Calculated properties

SmCo₄B₄ (P4₂/n, no. 86) was studied in DFT (r2SCAN), where its Sm 5d partial density of states at the Fermi level per eV per Sm atom equals 0.32, its Co 3d partial density of states at the Fermi level per eV per Co atom equals 0.65 and its B 2p partial density of states at the Fermi level per eV per B atom equals 0.12.
Within DFT (r2SCAN), Ba₃PdIn₃ (C2/m, no. 12) is found to have a Ba 5d partial density of states at the Fermi level per eV per Ba atom of 0.62, a Pd 4d partial density of states at the Fermi level per eV per Pd atom of 0.24, an In 5s partial density of states at the Fermi level per eV per In atom of 0.042 and an In 5p partial density of states at the Fermi level per eV per In atom of 0.87.
Within DFT (r2SCAN), Sc₄Pt₅In (P4/mmm, no. 123) is found to have a Sc 3d partial density of states at the Fermi level per eV per Sc atom of 0.43, a Pt 5d partial density of states at the Fermi level per eV per Pt atom of 0.22, an In 5s partial density of states at the Fermi level per eV per In atom of 0.077 and an In 5p partial density of states at the Fermi level per eV per In atom of 0.34.
Ni₆CuZn₂ (C2/m, no. 12) was studied in DFT (r2SCAN), where its Ni 3d partial density of states at the Fermi level per eV per Ni atom equals 0.89, its Cu 3d partial density of states at the Fermi level per eV per Cu atom equals 0.21 and its Zn 3d partial density of states at the Fermi level per eV per Zn atom equals 0.013.